With r²SCAN+rVV10, we obtain for ordered HgSe0.5S0.5 in P-4m2 a calculated band gap of 0.00 eV.
With DFT (r2SCAN), we obtain for GeO2 (germanium oxide) in Ibam a ρ_calc of 3.74 g/cm3, an E_hull (compound itself excluded from the hull) of 84 meV atom⁻¹ and a cohesion energy of 4.92 eV/atom. Measurements on GeO2 (amorphous) find a density of 3600 kg/m³. Measurements on GeO2 (phase not stated) find a cohesive energy of 5.01 eV per atom (heats of formation).
Calculations on Ni7Ta2(130) in C2/m (non-spin-polarized) with DFT (r2SCAN) yield an electron work function of 4.55 eV.
With DFT (r2SCAN), we obtain for Cd8Cu15LiS8Se24Si8(010) in P1 a surface energy per unit area of 0.50 J m⁻².
Calculations on niobium iron antimonide half-Heusler with DFT (r2SCAN) yield a shear modulus of 89 GPa and a Young's modulus of 229 GPa.
With DFT (r2SCAN), we obtain for CrCu63 in Fm-3m a largest site-resolved magnetic moment of 3.33 Bohr magnetons, a Js of 0.07 T, a magnitude of the spin polarization at the Fermi level of 7 % and a FM stabilisation energy against the most favourable competing order of 111 meV per magnetic atom.
With DFT (r2SCAN), we obtain for Cu2Zn9Zr in I41/amd a mean atomic volume of 14.2 Å³ per atom.
Calculations on Fe10Si2Zr(100) in Immm with RPBE yield an energy of oxygen adsorption with the revised Perdew–Burke–Ernzerhof (RPBE) functional of -1.596 eV.